Computed values

## alpha-Al₂O₃, substitutional Ga impurity at the Al site neighboring a substitutional Cl impurity at the O site, charge +2, spin 1/2, about C1 symmetry, nucleus: Cl with 3 Al at 2.14 to 2.27 Å and 1 Ga at 2.33 Å, part of the defect, 2.76 Å from the atom with the most spin
DD-PBE0 on HSE06 geometries results
C_Q(³⁵Cl): 14.0 MHz
net unpaired spin inside the atomic Voronoi polyhedron: 0.005 electrons

## monoclinic ZrO2 in P21/c, Cl on O's site next to F on O's site, charge +1, spin 1/2, on the O site with 3 Zr at a mean 2.09 Å and the O site with 3 Zr at a mean 2.09 Å, about C1 symmetry, nucleus: Cl with 3 Zr at 2.45 to 2.64 Å, 1 F at 2.61 Å and 3 O at 2.69 to 2.79 Å, part of the defect, 2.45 Å from the atom with the most spin
DD-PBE0 on HSE06 geometries results
C_Q(³⁵Cl): 10.3 MHz
net unpaired spin inside the atomic Voronoi polyhedron: 0.022 electrons

## monoclinic Ga₂O₃, substitutional Cl impurity at the O site neighboring a substitutional Ca impurity at the Ga site, charge +1, spin 1/2, on the O site with 3 Ga at a mean 1.91 Å and the Ga site with 6 O at a mean 2.00 Å, about C1 symmetry, nucleus: Cl with 2 Ga at 2.24 to 2.41 Å and 1 Ca at 2.55 Å, part of the defect, 3.39 Å from the atom with the most spin
HSE06 results
C_Q(³⁵Cl): -20.3 MHz
electric field gradient asymmetry parameter: 0.60
net unpaired spin inside the atomic Voronoi polyhedron: 0.000 electrons

## diamond cubic Si in Fd-3m, Cl on Si's site, charge 0, spin 1/2, about C1 symmetry, nucleus: Cl with 1 Si at 2.15 Å, part of the defect, 3.02 Å from the atom with the most spin
DD-PBE0 on HSE06 geometries results
remark: may be spin-contaminated
C_Q(³⁵Cl): -29.0 MHz
net unpaired spin inside the atomic Voronoi polyhedron: 0.053 electrons